DFT results

Ge4SSe3 [R-3m] | DFT (r2SCAN) (remark: without LO-TO splitting) | top zone-centre optical mode 226 1/cm
L-Mg2NF, 5 GPa | DFT (r2SCAN) (remark: without LO-TO splitting) | top zone-centre optical mode 620 1/cm
SrLa2TiO6 [C2/m] | MACE-MPA-0+D3(BJ) (machine-learned potential) (remark: without LO-TO splitting) | top zone-centre optical mode 667 1/cm
Ba-Ag-Ga compound BaAgGa3 [I4mm], +2.4% (001) biaxial strain | MACE-MPA-0 (machine-learned potential) (remark: without LO-TO splitting) | top zone-centre optical mode 140 1/cm
Ba-Mg-Al compound BaMg6Al2 [P4/mmm] | DFT-PBEsol (remark: without LO-TO splitting) | top zone-centre optical mode 295 1/cm
Al4AsSb3 [P-4m2] | PET-OMAD-S (machine-learned potential) (remark: without LO-TO splitting) | top zone-centre optical mode 342 1/cm
Rh6CuNiAl4 [I4/mmm], -2.25% biaxial strain in the (100) plane | DFT-PBEsol (remark: without LO-TO splitting) | top zone-centre optical mode 393 1/cm
AgCuHgGeS4 [I-4] | DFT-PBEsol (remark: without LO-TO splitting) | top zone-centre optical mode 361 1/cm
Rb-Hg-Bi compound Rb2HgBi [Cmcm] | MACE-MPA-0 (machine-learned potential) (remark: doubtful: it relaxed to a cell whose proportions differ from the given one's by over 8%; without LO-TO splitting) | top zone-centre optical mode 103 1/cm
SnSi4C [Imm2] | DFT (LDA) (remark: without LO-TO splitting) | top zone-centre optical mode 564 1/cm
BeZn2S3 (beryllium zinc sulfide) [Imm2], 6 GPa | r2SCAN+D3(BJ)-ATM (remark: without LO-TO splitting) | top zone-centre optical mode 594 1/cm
RbKZn2P2 (rubidium potassium zinc phosphide) [P-3m1] | DFT-PBEsol (remark: without LO-TO splitting) | top zone-centre optical mode 325 1/cm